Sr₂Zn₄AlSn₃ (P4̄m2), Y(Sr), sublattice concentration 1/8 | HSE06 | DOS near E_F (about ±0.4 eV): 0.188 states/eV per atom
YIr₂GaSi (P4/nmm), Sc(Y), sublattice concentration 1/8 | PBEsol | DOS near E_F (about ±0.4 eV): 0.428 states/eV per atom
spinel Mg₂VO₄, Au(V), sublattice concentration 1/4 | vdW-DF-C09 | DOS near E_F (about ±0.4 eV): 0.357 states/eV per atom | highest spin magnetic moment among all atomic sites: 0.398 μ_B
Fe₈CoPt₅Ni₂ (C2/m), middle pair | PBEsol | DOS near E_F (about ±0.4 eV): 0.891 states/eV per atom | electron spin polarization in an energy window around E_F: -24.18 % | total magnetic moment per cell: 52.24 μ_B | highest spin magnetic moment among all atomic sites: 2.780 μ_B | E_int of the pair (< 0 for attraction): -0.038 eV
Ba3Ag2 (R-3), La substituting for Ba (14-fold site), 1 in 18 | r²SCAN+SOC | DOS near E_F (about ±0.4 eV): 1.006 states/eV per atom
InAl5P3As3 (P3m1), Sn substituting for Al (site 4 of 5), 6.67% Sn | r²SCAN | DOS near E_F (about ±0.4 eV): 0.207 states/eV per atom
Ba₂ZrFeO₆ (I4/mmm), Va(Ba) (q = 0), 30-atom simulation cell | r²SCAN | DOS near E_F (about ±0.4 eV): 0.139 states/eV per atom | electron spin polarization in an energy window around E_F: 69.77 % | total magnetic moment per cell: 10 μ_B | highest spin magnetic moment among all atomic sites: 2.990 μ_B
Hf₅ZrRu₆ (Cmmm) | BEEF-vdW | DOS near E_F (about ±0.4 eV): 0.290 states/eV per atom
HfWTi₂O₈ (P4̄m2) | r²SCAN | DOS near E_F (about ±0.4 eV): 0.222 states/eV per atom
CaMo₂Ge₂C (P4/mmm), N(C), sublattice concentration 1/4 | HSE06 | DOS near E_F (about ±0.4 eV): 0.314 states/eV per atom
SrYPt₂P₂ (P3̄m1), S(P), sublattice concentration 1/8 | r²SCAN+SOC | DOS near E_F (about ±0.4 eV): 0.266 states/eV per atom
WMoRu₅Ag (Amm2) | HSE06 | DOS near E_F (about ±0.4 eV): 0.499 states/eV per atom
Ti₃Ag₂ (I4/mmm), Zn(Ag), sublattice concentration 1/18 | HSE06 (remark: doubtful: the cells may differ in a second way, such as a distortion that only some of them made, so their differences needn't come from the stated change) | DOS near E_F (about ±0.4 eV): 0.618 states/eV per atom
CrNi₃ (P4/mmm) | r²SCAN | DOS near E_F (about ±0.4 eV): 1.369 states/eV per atom
Ca₂Au₃InGa₄ (P4̄m2), Caᵢ (q = 0), 30-atom simulation cell | r²SCAN | DOS near E_F (about ±0.4 eV): 0.363 states/eV per atom
NbWS₃Te (Pmm2) | OFR2 | DOS near E_F (about ±0.4 eV): 0.457 states/eV per atom
MgZr4N5 (I4/m), C substituting for N (next to 2 Mg and 4 Zr), 1 in 15 | PBEsol | DOS near E_F (about ±0.4 eV): 0.222 states/eV per atom
TiVMoCo (F4̄3m), Va(Ti) (q = 0), 32-atom simulation cell | TM | DOS near E_F (about ±0.4 eV): 0.789 states/eV per atom
WMo₂VS₈ (P3m1) | r²SCAN+D3(BJ)-ATM | DOS near E_F (about ±0.4 eV): 0.103 states/eV per atom | electron spin polarization in an energy window around E_F: -48.74 % | highest spin magnetic moment among all atomic sites: 0.956 μ_B
Ag3GaTe4 (I-42m), Se substituting for Te, 1 in 16 | r²SCAN | DOS near E_F (about ±0.4 eV): 0.576 states/eV per atom
Sr₂Au₃Zn₄Al (P4̄m2), Auᵢ (q = 0), 30-atom simulation cell | HSE06 | DOS near E_F (about ±0.4 eV): 0.370 states/eV per atom
Sc₅Te₃ (P3̄1m), Lu(Sc) (5-fold site), sublattice concentration 1/30 | HSE03 | DOS near E_F (about ±0.4 eV): 0.673 states/eV per atom
HfNb₂Mo₃N₆ (P312) | MS1 | DOS near E_F (about ±0.4 eV): 0.367 states/eV per atom
Nb5Al3 (I4/mcm) | vdW-DF3-opt2 | DOS near E_F (about ±0.4 eV): 0.770 states/eV per atom
In₅AlN₂As₄ (P3m1), Hᵢ (q = 0), 36-atom simulation cell | r²SCAN+rVV10 | DOS near E_F (about ±0.4 eV): 0.104 states/eV per atom
IrCu₂Al₃ (P4/mmm), Al(Ir) (q = 0), 24-atom simulation cell | r²SCAN-L | DOS near E_F (about ±0.4 eV): 0.266 states/eV per atom
Pd3CuO6 (Cmmm), neutral Cu interstitial, 30-atom cell | BEEF-vdW | DOS near E_F (about ±0.4 eV): 0.334 states/eV per atom
MgTiCu₄ (P4/mmm), Ti(Cu) (q = 0) (9-fold site), 24-atom simulation cell | MS1 | DOS near E_F (about ±0.4 eV): 0.522 states/eV per atom | electron spin polarization in an energy window around E_F: 14.76 % | highest spin magnetic moment among all atomic sites: 1.160 μ_B
Ti₃B₄ (C2/m), Na(Ti) (7-fold site), sublattice concentration 1/15 | r²SCAN | DOS near E_F (about ±0.4 eV): 0.392 states/eV per atom
HfTa₂MoC₃ (Cm) | HSE06 | DOS near E_F (about ±0.4 eV): 0.166 states/eV per atom
Mg₃La₄Zn (P4/mmm), Zn(La) (q = 0) (14-fold site), 32-atom simulation cell | r²SCAN+SOC | DOS near E_F (about ±0.4 eV): 0.968 states/eV per atom
HfZr2TiSi8 (Amm2), neutral Zr vacancy, 36-atom cell | PBEsol | DOS near E_F (about ±0.4 eV): 0.242 states/eV per atom